First-principles data

| formula | symmetry | system | theory | remark | result |
|---|---|---|---|---|---|
| Cl-terminated Si(100)-(2×1) (one Cl per dimer atom) | - | O atom (bonded to 2 Si of the surface) of reacted H2O2 (split into H2O (with no bond to the surface) and O (on Si)), coverage 0.85 per nm² | r2SCAN on r2SCAN+rVV10 geometries | other products may be lower | ground-state Bader charge of O -1.62 e; final-state partial charge on O from Bader analysis, including the charge of the core hole -0.95 e; adsorbate's uptake of Bader electrons in response to core ionisation (overstates the charge transfer) 0.32 |
| amorphous SiO₂ surface with Si-CH₃ species at an areal density of 4.1 nm⁻² | - | surface O atom (bonded to 2 Si, and to Al of the adsorbate; 1.5 Å below the adsorbate-free surface's top heavy atom) beside intact adsorbed AlMe3, coverage 0.69 per nm² | r2SCAN on r2SCAN+rVV10 geometries | one small patch, and a learned potential made the glass; at best metastable, as a reacted form is lower | ground-state Bader charge of O -1.66 e; final-state partial charge on O from Bader analysis, including the charge of the core hole -0.95 e |
| In-Zn-O in the amorphous phase (In:Zn at. ratio 1:3) | - | Zn atom (neighbours O at 1.92, 1.97, 1.97 and 2.09 Å; nearest metal Zn at 2.89 Å; 2.38 Å from the defect) at interstitial H (charge 0; as H on metal; nearest metals Zn at 1.8 Å, Zn at 1.8 Å, Zn at 2.4 Å, Zn at 3.0 Å and Zn at 3.1 Å) | HSE06 on r2SCAN geometries | a learned potential made the glass; the structure isn't a minimum in HSE06; this form is never the stable one in HSE06 | spin-up minus spin-down s-electron count in the atomic PAW sphere -0.003 electrons; atomic p spin population (PAW sphere) -0.004 electrons; d-orbital spin population in the atom's PAW sphere 0.002 electrons |
| CH₃CCH(ads) → CH₂CCH(ads) + H(ads) on the Mo(111) surface | - | - | rev-vdW-DF2 | not checked against measurements | reaction energy with each species adsorbed separately -0.36 eV |
| YF3(010) | - | reaction Y* + F* + Ga(NMe2)3(g) → Y(NMe2)* + GaF(NMe2)2(g) at a top Y atom (originally bonded to 8 F), 1.66 nm² cell | r2SCAN+rVV10 | not checked against measurements | reaction energy of the ligand's uptake 0.70 eV |
| amorphous HfO2 with 6.7 F per nm² | - | ligand transfer F* + SiHCl(CH3)2 → H* + SiFCl(CH3)2, which hands H to a top Hf atom (originally bonded to 5 F and 1 O), 1.19 nm² cell | ωB97M-V//r2SCAN+rVV10 | not checked against measurements; one patch of a glass that a learned potential made; the surface is metastable, as it has a lower form | binding energy of the reactant on the surface before reaction (negative if bound) -1.08 eV; overall reaction energy, separated reactants to separated products 0.67 eV; reaction energy before product desorption, relative to the separated reactants 0.19 eV; ΔE_des of the gaseous product 0.48 eV |
| attack of aqueous OH⁻ on the SiGe cluster model Ge(GeH₃)(SiH₃)(OH)-GeH₃ with cleavage of the Ge–Ge bond | - | 3 further explicit waters, etchant at 1 mol/L, associative path | r2SCAN-D4/SMD//B3LYP-D4 | this method missed its lab check | reactant-complex free energy at 25 °C, referenced to the free reactants 4.7 kJ mol⁻¹; ΔG_TS1 referenced to the separate reactants (Ge–O bond making and H transfer, T = 25 °C) 28.7 kJ mol⁻¹; G_rel of the 1st intermediate (adduct, T = 25 °C, referenced to separated reactants) 32.7 kJ mol⁻¹; Gibbs free energy ΔG at 25 °C of the second transition state, in which the Ge–Ge bond breaks, referenced to infinitely separated reactants 66.7 kJ mol⁻¹; relative free energy of the bond-cleaved second intermediate bearing a new group on its center (25 °C, sum of isolated reactants set to zero) 55.5 kJ mol⁻¹; ΔG(TS3, H transfer) vs. separated reactants at 25 °C 67.4 kJ mol⁻¹ |
| amorphous Ta2O5 with 4.7 OH per nm² | - | reaction [C2H5O]* + Ru(tmm)(CO)3 → [C2H5O]Ru(tmm)(CO)2* + CO (Ru(tmm)(CO)3 = tricarbonyl(trimethylenemethane)ruthenium) at a full inhibitor layer of ethanol (bound by EtOH + OH* → C2H5O* + H2O; 4.7 per nm²), less one molecule per cell,, 1.27 nm² cell, gas at 10 Pa | transition-state theory on r2SCAN+rVV10 | not checked against measurements; an unconfirmed saddle; one patch of a glass that a learned potential made; the slab has a lower form; with estimated vibrations | base-10 logarithm of the per-site net rate in s⁻¹ at 150 °C, assuming no competing reactions -16.0; base-10 logarithm of the per-site net rate in s⁻¹ at 250 °C, assuming no competing reactions -13.2; base-10 logarithm of the per-site net rate in s⁻¹ at 350 °C, assuming no competing reactions -11.3 |
| isolated neutral C–Mo diatomic system | - | lowest electronic state found | scalar-relativistic r2SCAN | - | energy difference ΔE between the second-lowest and lowest electronic configurations found at a separation of 0.3 Å 0.27 eV; energy difference ΔE between the second-lowest and lowest electronic configurations found at a separation of 0.35 Å 0.39 eV; energy difference ΔE between the second-lowest and lowest electronic configurations found at a separation of 0.4 Å 0.53 eV; energy difference ΔE between the second-lowest and lowest electronic configurations found at a separation of 0.45 Å 0.56 eV; energy difference ΔE between the second-lowest and lowest electronic configurations found at a separation of 0.5 Å 0.49 eV; energy difference ΔE between the second-lowest and lowest electronic configurations found at a separation of 0.6 Å 0.19 eV |
| Y in place of Zr paired with a vacancy of O at the 180° domain wall on (100) in polar orthorhombic (Pca21) ZrO2 | - | with the tetragonal pattern kept and the polar layers in register, charge +1, defect at (0, 0, 0) and (0.25, -0.25, 0.25) of the non-polar parent's cell, 3-fold O site, one defect per 51 Å² of wall, wall moving with oxygen staying in its cation tetrahedron | LDA on r2SCAN+rVV10 geometries | not checked against measurements; depends on the cell's width | domain-wall motion barrier without the defect, for the same wall area 0.186 eV |
| hydroxylated α-Al₂O₃(0001) surface with 15.3 bridging OH groups per nm² | - | band of the antisymmetric C-H stretch of CH3 bonded to N (the higher in wavenumber of 2 such; 2 modes per cell) at the reacting site after the step O-H* + SiMe2(NMe2)2 → O-SiMe2(NMe2)* + HNMe2, 1.4 nm² cell | rev-vdW-DF2 | the product may have lower forms | average length of the stretching bonds 1.100 Å |
| monoclinic ZrO2 | P21/c | Ge on Zr's site next to interstitial O, in its lowest form at each charge | DFT-HSE06 | not checked against measurements | CTL (0/-2) referenced to the valence band edge, cell volume changed hydrostatically by -1.5% 2.444 eV; CTL (0/-2) referenced to the valence band edge, cell volume changed hydrostatically by +1.5% 2.595 eV; thermodynamic transition level ε(0/-2) relative to the valence band maximum under -2% biaxial strain in the (001) plane 2.482 eV; thermodynamic transition level ε(0/-2) relative to the valence band maximum under +2% biaxial strain in the (001) plane 2.650 eV; defect level E(0/-2) − Ev, uniaxially stressed along [100] to -1% strain 2.506 eV; defect level E(0/-2) − Ev, uniaxially stressed along [100] to +1% strain 2.526 eV |
| isolated neutral Xe–Ir diatomic system | - | lowest electronic state found, head-on collision, by centre-of-mass energy | scalar-relativistic PBE0 | not checked against measurements; lacks spin-orbit coupling, which matters here | r_min(E = 1 eV) 2.180 Å; r_min(E = 3 eV) 2.015 Å; r_min(E = 10 eV) 1.794 Å; r_min(E = 30 eV) 1.551 Å; r_min(E = 100 eV) 1.276 Å |
| gaseous Si(NCO)⁺ | - | singlet, cation of: (isocyanato)silicon | ωB97X-D3(BJ) | - | r(Si-N) 1.616 Å |
| Pd₅CdP | P4/mmm, tetragonal | r2SCAN structure | DFT-r2SCAN | - | ballistic-limit conductance per cross-sectional area, current crossing the (001) plane 0.516 ×10¹⁵ S/m²; ballistic-limit conductance per cross-sectional area, current crossing the (100) plane 0.413 ×10¹⁵ S/m²; ballistic-limit conductance per cross-sectional area, current crossing the (110) plane 0.450 ×10¹⁵ S/m²; ballistic-limit conductance per cross-sectional area, current crossing the (101) plane 0.468 ×10¹⁵ S/m²; ballistic-limit conductance per cross-sectional area, current crossing the (111) plane 0.469 ×10¹⁵ S/m² |
| Ba-doped anatase TiO₂ with 1 Ba substituting for Ti and 1 oxygen vacancy per 12 formula units | - | lowest arrangement found, stress-free | DFT (LDA) | the same calculation in r2SCAN+rVV10 missed its lab check; the rutile cell is probably only metastable; the rutile cell is partly reconstructed; the rutile cell can't hold a distortion that may lower it; the anatase cell is partly reconstructed; these methods wrongly put other TiO2 phases below rutile | E_rel (rutile reference) -141.9 meV per formula unit |
| gas-phase ion-pair formation e⁻ + Si(NH2)(OMe)3 → Si(NH2)(OMe)2⁺ + OCH3⁻ + e⁻ | - | - | ωB97M-V//ωB97X-D3(BJ) | not checked against measurements | reaction threshold energy from thermochemistry at 0 K 9.54 eV |
| bare Cu(111) | - | reaction RuO4 → RuO3* + O* at a full inhibitor layer of butylamine (bound by BuNH2 → C4H10N* + ½ H2; 6.1 per nm²), less one molecule per cell,, 1.48 nm² cell, gas at 10 Pa | transition-state theory on rev-vdW-DF2//r2SCAN+rVV10 | not checked against measurements; from a constrained structure, not a true saddle; with estimated vibrations | Arrhenius activation energy at 250 °C, relative to the adsorbed state 0.72 eV; log10 of the surface reaction rate constant relative to the adsorbed state, k in s⁻¹, T = 250 °C 6.3; log10(k_rev/s⁻¹) at 250 °C 12.6; log10 of the one-way (forward) rate per site in s⁻¹ at 250 °C, with no reverse reaction 4.2 |
| amorphous InGaZnO4 (cooled at 3 K/ps) | - | Ga atom (bonded to 5 O at 1.90 to 2.02 Å), defect-free, quenched sample 3 | r2SCAN with semicore states | such values missed their lab check; a learned potential made the glass | ⁷¹Ga quadrupole coupling constant (C_Q) -18.1 MHz |
| the reaction Hf(NH2)Br* → Hf(NH2)* + Br* on Hf/N-terminated HfN(100) | - | - | harmonic transition-state theory on RPBE//rev-vdW-DF2 | the program warned about an electronic state | decadic logarithm of the forward rate coefficient in s⁻¹ at 200 °C 2.3; decadic logarithm of the forward rate coefficient in s⁻¹ at 300 °C 4.1; decadic logarithm of the forward rate coefficient in s⁻¹ at 400 °C 5.4; log10(k_rev/s⁻¹) at 300 °C, per site at unit coverages 10.8 |
| Cp adsorbed on W(110) | - | - | r2SCAN+rVV10//rev-vdW-DF2 | the same calculation in rev-vdW-DF2 missed its lab check | formation energy relative to CH₄(g) and H₂(g) 3.92 eV |
| In-Ga-Zn oxide (amorphous, 1:1:2 metal atomic ratio) | - | Zn atom (bonded to 4 O; 3.56 Å from the defect) at an O vacancy (charge +2; the missing O was bonded to 1 In, 1 Ga and 2 Zn; nearest metals Zn at 1.7 Å, In at 2.3 Å, Ga at 2.5 Å, Zn at 3.1 Å and Zn at 3.3 Å) | DFT-r2SCAN | not checked against measurements; a learned potential made the glass; includes a lasting rearrangement of the glass; without the cell's charged background, about 0.2 eV higher per unit of positive charge; with the core hole its sign may differ | initial-state ΔBE(Zn 1s) vs. the Zn mean in the defect-free film -0.24 eV; initial-state Zn 1s core-level shift (CLS) from the same atom's binding energy in the pristine structure 0.29 eV |
| charge-compensated La-doped HfO₂, space group Pbcn (No. 60), 6.25% cation-site doping, 1.56% of O sites vacant | - | stress-free, one quasi-random Hf30La2O63 cell | DFT-r2SCAN | not checked against measurements | min(apc, bpc, cpc) 4.956 Å; intermediate pseudocubic lattice parameter 5.248 Å; longest pseudocubic axis 5.727 Å |
| Ir(111) slab, initially bare, with I surface coverage of 11.8 atoms per square nanometre | - | 0.76 nm² cell | r2SCAN+rVV10 | a rebuilt layer, which a real surface needn't reach; this method missed its lab check on level shifts | φ 6.33 eV; work-function difference, modified minus unmodified surface 0.68 eV |